Simulation summary

At the DFT (LDA) level, MgPd4Sb3Sr2 (P-4m2, tetragonal) (+1.2% biaxial strain in the (100) plane) shows an average DOS within approximately ±0.2 eV of the Fermi level of 0.428 states/eV per atom.

According to rVV10, Mo4NbTa2W2 (C2/m, monoclinic) has an average DOS within approximately ±0.2 eV of the Fermi level of 0.438 states/eV per atom.

According to DFT-PBEsol, AsAu3O6 (Cmmm, orthorhombic) has an average DOS within approximately ±0.2 eV of the Fermi level of 0.474 states/eV per atom.

At the DFT-r2SCAN level, C2NbTa (P-3m1, trigonal) (at 12 GPa) (remark: doubtful) shows an average DOS within approximately ±0.2 eV of the Fermi level of 0.445 states/eV per atom.

According to OFR2, AlMg2Rh (P63/mmc, hexagonal) has an average DOS within approximately ±0.2 eV of the Fermi level of 0.569 states/eV per atom.

According to DFT-PBEsol, AlCHf4N4 (I4mm, tetragonal) has an average DOS within approximately ±0.2 eV of the Fermi level of 0.214 states/eV per atom.

At the DFT-PBEsol level, Pt3AgCu4 (Pmm2) (-2% uniaxial strain along [010]) shows an average DOS within approximately ±0.2 eV of the Fermi level of 0.495 states/eV per atom, a strain energy of 1.106 meV per atom and a longitudinal stress in uniaxial tension (+) or compression (−) of -1.350 GPa.

According to PBEsol+SOC, AlNi7 (Fm-3m, cubic) has an average DOS within approximately ±0.2 eV of the Fermi level of 1.374 states/eV per atom, a highest spin magnetic moment among all atomic sites of 0.416 μB and a maximum absolute local orbital moment of 0.041 μB.

According to r2SCAN+SOC, AgAl5Cu4 (P4/mmm, tetragonal) (+2.4% uniaxial strain along [110], other dimensions held) has an average DOS within approximately ±0.2 eV of the Fermi level of 0.292 states/eV per atom.

At the vdW-DF-C09 level, CuP4Pd3Sr2 (P-4m2, tetragonal) (-1.5% biaxial strain in the (001) plane) (remark: doubtful) shows an average DOS within approximately ±0.2 eV of the Fermi level of 0.331 states/eV per atom.

According to WC, CrN5Zr4 (R-3m, rhombohedral) (+3.6% uniaxial strain along [0001]) has an average DOS within approximately ±0.2 eV of the Fermi level of 0.294 states/eV per atom, a spin polarization near the Fermi level of -16.86 % and a highest spin magnetic moment among all atomic sites of 2.191 μB.

At the revTPSS level, Co3CuNb2 (R-3m, rhombohedral) (+2% biaxial strain in the (10-10) plane, other dimensions held) shows an average DOS within approximately ±0.2 eV of the Fermi level of 1.447 states/eV per atom.

At the DFT-HSE06 level, HfZn7 (Fm-3m, cubic) shows an average DOS within approximately ±0.2 eV of the Fermi level of 0.330 states/eV per atom.

At the DFT (LDA) level, P2PbSi (P3m1, trigonal) (on the lattice of PbSiAs2) shows an average DOS within approximately ±0.2 eV of the Fermi level of 0.593 states/eV per atom and an average vF of 4.545 10⁵ m/s.

At the rev-vdW-DF2 level, 1T-S2Ta (P-3m1, trigonal) (-2.25% uniaxial strain along [11-20]) shows an average DOS within approximately ±0.2 eV of the Fermi level of 0.467 states/eV per atom, an average vF of 5.582 10⁵ m/s, a strain energy of 5.233 meV per atom and a longitudinal stress in uniaxial tension (+) or compression (−) of -3.941 GPa.

According to DFT-PBEsol, CrCu3Pt4 (I4/mmm, tetragonal) has an average DOS within approximately ±0.2 eV of the Fermi level of 0.648 states/eV per atom, a spin polarization near the Fermi level of 27.21 % and a highest spin magnetic moment among all atomic sites of 2.400 μB.

According to DFT-HSE06, Ru3Pt (Imm2) (+3% shear strain between [100] and [010]) has an average DOS within approximately ±0.2 eV of the Fermi level of 0.781 states/eV per atom, an average vF of 5.016 10⁵ m/s, a strain energy of 4.597 meV per atom and a shear stress of 3.575 GPa.

According to HISS, AgCu3Ru2 (Amm2, orthorhombic) (-1.5% uniaxial strain along [001]) has an average DOS within approximately ±0.2 eV of the Fermi level of 0.498 states/eV per atom, a strain energy of 1.513 meV per atom and a longitudinal stress in uniaxial tension (+) or compression (−) of -2.462 GPa.

According to DFT-PBEsol, TaPt7 (I4/mmm) (remark: doubtful) has an average DOS within approximately ±0.2 eV of the Fermi level of 0.814 states/eV per atom.

According to SCAN, Rh3Ti (Pm-3m, cubic) (remark: doubtful: the k-mesh, or the interpolation on it, may be too coarse) has an average DOS within approximately ±0.2 eV of the Fermi level of 0.845 states/eV per atom.

At the DFT-PBEsol level, MgPtZr (P-62m, hexagonal) shows an average DOS within approximately ±0.2 eV of the Fermi level of 0.763 states/eV per atom, a modulus of rigidity (Hill average) of 33.84 GPa, an isotropic Young's modulus in the Voigt–Reuss–Hill (VRH) scheme of 93.43 GPa, a stiffness matrix element C11 of 172.3 GPa, a stiffness matrix element C12 of 103.8 GPa and a stiffness matrix element C13 of 120.8 GPa.

At the DFT-HSE06 level, Y4CNS2 (P2/m) (+0.8% biaxial strain in the (001) plane) shows an average DOS within approximately ±0.2 eV of the Fermi level of 0.192 states/eV per atom, a strain energy of 1.769 meV per atom and a mean in-plane normal stress in the tension-positive convention of 1.986 GPa.

At the DFT (LDA) level, Ti2Co3Ir (R-3m) shows an average DOS within approximately ±0.2 eV of the Fermi level of 1.412 states/eV per atom.

According to DFT-r2SCAN, Al3CeFe2 (P6/mmm, hexagonal) (remark: not the ground state; doubtful) has an average DOS within approximately ±0.2 eV of the Fermi level of 1.358 states/eV per atom, a spin polarization near the Fermi level of -71.18 % and a highest spin magnetic moment among all atomic sites of 2.644 μB.